First-principles data

| crystal | symmetry | method | Rh-site μ_spin magnitude (incl. SOC) [μ_B] |
|---|---|---|---|
| orthorhombic Ir6RhFe5 | Cmmm | r2SCAN meta-GGA | 0.34 |